Calculated properties

r2SCAN meta-GGA predicts that the (11-20) surface of Ca3NiMnO6 [R-3c] has an ionization potential of 3.4 eV.